DFT results

crystal  space group  functional  result
ordered RbZnAs₀.₅P₀.₅  P6̄m2, No. 187  r²SCAN+rVV10  m_e* 0.15 m_0
Ca₂Zr₇O₁₆  R3̄, No. 148  r²SCAN  electron effective mass for density of states calculations 9.9 m_0; conduction band effective density of states N_c at 300 K 7.8e+20 cm^-3; spacing of the two lowest CBs 0.10 eV; effective hole mass 3.9 m_0; valence band DOS mass 4.4 m_0; valence band effective density of states N_v at 300 K 2.3e+20 cm^-3
SnRuTe  P2₁/c, No. 14  r²SCAN  electron effective mass for density of states calculations 1.4 m_0; conduction band effective density of states N_c at 300 K 4.3e+19 cm^-3; spacing of the two lowest CBs 0.44 eV; effective hole mass 0.70 m_0; valence band DOS mass 1.7 m_0; valence band effective density of states N_v at 300 K 5.4e+19 cm^-3
Cs₂NbI₄Cl₂  I4/mmm, No. 139  r²SCAN+rVV10  magnetic moment 0.00 μ_B/atom
Ba₄In₂O  P2₁/m, No. 11  r²SCAN  formation enthalpy -1.11 eV per atom
PbHgTc2O8  R-3m  r²SCAN  distance to the convex hull 83 meV per atom; cohesive energy per atom 4.53 eV per atom; theoretical density 5.19 g/cc; E_form (SOC) -1.280 eV per atom
La₂CoGe  P2₁/m, No. 11  r²SCAN  5d-projected local density of states at the Fermi level per eV per lanthanum atom 0.69; 4f-projected local density of states at the Fermi level per eV per lanthanum atom 0.070; 3d-projected local density of states at the Fermi level per eV per cobalt atom 0.48; 4s-projected local density of states at the Fermi level per eV per germanium atom 0.025; 4p-projected local density of states at the Fermi level per eV per germanium atom 0.33
CaAuSn  Pnma, No. 62  r²SCAN  plasma energy ħω_p 3.04 eV; RMS Fermi velocity 5.42 ×10⁵ m/s; bulk resistivity × electron mean free path 31.6 ×10⁻¹⁶ Ω m²; lowest free-carrier plasma energy 2.31 eV; maximum Drude plasma frequency 3.81 eV; resistivity–mean free path product along the best axis 20.3 ×10⁻¹⁶ Ω m²
BaGe₆N₈  Imm2, No. 44  r²SCAN  elastic stiffness constant C44 56.7 GPa; elastic stiffness constant C55 101 GPa; elastic stiffness constant C66 64.4 GPa
GaSb₄Te₇  P3̄m1, No. 164  r²SCAN+rVV10  4s orbital population per Ga atom (occupied states) 1.5; centroid of the occupied Ga 4s PDOS (E_F = 0) -5.27 eV; 4p orbital population per Ga atom (occupied states) 1.7; 5s orbital population per Sb atom (occupied states) 1.9; centroid of the occupied Sb 5s PDOS (E_F = 0) -9.06 eV; 5p orbital population per Sb atom (occupied states) 2.8
BaMg₂ZnSe₄  Cmcm, No. 63  r²SCAN+rVV10  incompressibility 54 GPa
NiAgSn₂  P3̄m1, No. 164  r²SCAN  EFG V_zz (Sn) 9.33 ×10²¹ V/m²; tin electric field gradient (EFG) asymmetry parameter 0.00